Computed values

Q: What does evGW@r2SCAN give for ScCd3AlO6 in R3m?
A: The calculated smallest direct gap is 2.444 eV.